{"formula": "LiInS2", "sg": "Pna21", "xc": "r²SCAN", "lowest exciton binding energy including phonon screening [eV]": 0.0843, "ground-state exciton radius with lattice screening [Å]": 11.9, "phonon energy at which the cumulative ionic screening reaches 90% of its total [meV]": 51, "relative reduction in the lowest exciton's binding energy due to phonon screening [%]": 42, "ratio of direct exciton binding energy to highest polar phonon energy": 1.66}